* substrate-free ZrO$_2$ film with a thickness of 8 cation layers, cut parallel to the (010) plane of the polar Pca21 crystal, polar axis ∥ c, adsorbate-free: r2SCAN+rVV10 (remark: not checked against measurements) surface stress along the cell's 5.08 Å edge (positive if tensile) -2.14 N/m, surface stress perpendicular to the cell's 5.08 Å edge (positive if tensile) 1.10 N/m, magnitude of the shear surface stress along the cell's 5.08 Å edge 0.01 N/m